DFT results

Q: What does r²SCAN give for the recoil ejection of Si from the surface of bare C54-TiSi2(001) (kick 25° from the outward normal at a random open azimuth to the Si atom, which has 4 Si-Ti and 3 Si-Si bonds to the surface and is outermost, 1.57 nm² cell at 0 K)?
A: The mean length of its Si-Ti bonds to the surface before the kick is 2.71 angstrom, the average Si-Si bond length to the surface before the kick is 2.60 angstrom, the Bader charge on the kicked Si atom before the kick is -0.56 e, the pre-recoil average Bader net charge of the silicon atoms bonded to it is -0.60 e and the pre-recoil average Bader net charge of the titanium atoms bonded to it is 1.18 e.